compound, symmetry, case, method, remark, result
Pd6Al5, "Immm, no. 71", -, hybrid DFT (HSE06), -, density of states within about 0.4 eV of the Fermi level 0.284 states/eV per atom
WSn3S5Se3, "Cm, no. 8", "neutral S vacancy (site 3 of 3), 24-atom cell", DFT-PBEsol, -, density of states within about 0.4 eV of the Fermi level 0.120 states/eV per atom
Ca2MgCu4, "I4/mcm, no. 140", "Cd replacing Mg, 1 in 4", DFT (LDA), -, density of states within about 0.4 eV of the Fermi level 0.472 states/eV per atom
AlB2-type zirconium diboride, -, -, r2SCAN+rVV10, -, density of states within about 0.4 eV of the Fermi level 0.103 states/eV per atom
MnAsS4, -, "Ge replacing As in a sheet, 1 in 6", HISS, -, density of states within about 0.4 eV of the Fermi level 0.157 states/eV per atom; spin polarisation near the Fermi level 20.59 %; net spin moment of the cell 13.55 μB; largest spin moment on one atom 3.385 μB
TaCo, "P63/mmc, no. 194", -, hybrid DFT (HSE06), -, density of states within about 0.4 eV of the Fermi level 0.851 states/eV per atom
Pd3S, Cmcm, "P substituting for S, 6.25% P", DFT-PBEsol, -, density of states within about 0.4 eV of the Fermi level 0.577 states/eV per atom
CrFe2GaC, "P4/mmm, no. 123", "neutral C vacancy, 30-atom cell", DFT (r2SCAN), -, density of states within about 0.4 eV of the Fermi level 0.668 states/eV per atom; spin polarisation near the Fermi level -28.31 %; net spin moment of the cell 40.57 μB; largest spin moment on one atom 2.572 μB
Pt9Sn2Sb, P4/mmm, "Fe substituting for Pt (site 2 of 4), 1 in 18", DFT (r2SCAN), -, density of states within about 0.4 eV of the Fermi level 0.493 states/eV per atom; spin polarisation near the Fermi level -8.25 %; net spin moment of the cell 2.63 μB; largest spin moment on one atom 3.109 μB
NiAs-type IrSn, -, "Ca replacing Sn, 6.25% Ca", HSE12s, "doubtful: differences from other cells or methods may come from unequal k-meshes, smearings or other settings", density of states within about 0.4 eV of the Fermi level 0.308 states/eV per atom
Ba3Ir4In4, "I-42m, no. 121", -, r2SCAN+SOC, -, density of states within about 0.4 eV of the Fermi level 0.649 states/eV per atom
AlB2-type TiB2, P6/mmm, "In substituting for Ti, 1 in 8", LAK, -, density of states within about 0.4 eV of the Fermi level 0.143 states/eV per atom
La3Rh2Ag2Ge4, Immm, -, rVV10, -, density of states within about 0.4 eV of the Fermi level 0.656 states/eV per atom
W4Ag, I4/m, "Cu substituting for Ag, 1 in 5", hybrid DFT (HSE06), -, density of states within about 0.4 eV of the Fermi level 0.559 states/eV per atom
NbW2MoB4, Amm2, -, DFT (r2SCAN), "doubtful: the average over energy may be far from the value at the Fermi level itself, and can even change the other way", density of states within about 0.4 eV of the Fermi level 0.361 states/eV per atom
MgLa2Si2, "P4/mbm, no. 127", "Ca replacing La, 1 in 12", DFT-PBEsol, -, density of states within about 0.4 eV of the Fermi level 0.484 states/eV per atom